Simulation summary

crystal & space group & case & functional & theoretical band gap [eV] & expt. \\
\hline
Pd-Ru-Os compound PdRuOs$_{4}$ & Cmme, orthorhombic & - & WC & 0.0 & - \\
BiVS4 & P-6m2 & +2.4% uniaxial strain along [1-100], other dimensions held & DFT-LDA & 0.0 & - \\
YInAlN$_{3}$ (yttrium indium aluminum nitride) & P3m1, trigonal & - & GW (G₀W₀@PBE) & 2.3 & - \\
GeSiO4 & F-43m & - & HSE06@PBE & 6.0 & - \\
GaCl$_{3}$ (gallium chloride) & - & 2D sheet, at the lattice parameters of ScCl$_{3}$ & HSE06 hybrid DFT & 5.1 & - \\
WMoO$_{5}$ (tungsten molybdenum oxide) & C2/m, monoclinic & C2/m-type order, 71% pairs of dissimilar atoms & DFT (PBEsol) & 0.0 & - \\
Nb4Pd3P8 & P-4m2 & at 6 GPa & AM05 & 0.0 & - \\
TlBr (thallium bromide) & - & 2D sheet, ε$_{biax}$ = +1.6% in plane & r2SCAN meta-GGA & 3.5 & - \\
YSc$_{2}$Al$_{2}$N$_{5}$ (yttrium scandium aluminum nitride) & R$\bar{3}$m, rhombohedral & - & DFT (PBEsol) & 0.3 & - \\
Se1 Te2 Zn3 & P3m1, trigonal & - & B3PW91 & 1.7 & - \\
wurtzite BP & P63mc & - & DFT (PBEsol) & 0.8 & BP (zincblende, F-43m): band gap = 2.1 eV (300 K) \\
Ba1 Ca1 Cl2 F2 & R$\bar{3}$m, rhombohedral & - & GLLB-SC & 7.5 & - \\